formula & symmetry & theory & result & experimental value \\
\hline
Li$_{3}$NiN & Pm$\bar{3}$m, No. 221 & DFT-PBEsol & formation energy per atom 0.22 eV per atom & - \\
TlOF & Fddd, No. 70 & DFT-r2SCAN & volumetric mass density 9.35 g/cc; crystal binding energy relative to isolated atoms 3.31 eV per atom & TlOF (cubic, I213): density 9.9 g/cm³ \\
Na2MgIn2S5 & R3m & r²SCAN+rVV10 & magnetization M 0.00 Bohr magnetons per atom & - \\
Rh$_{2}$ZrGa & Fm$\bar{3}$m, No. 225 & DFT-PBE & mean atomic volume 15.9 Å³/atom & - \\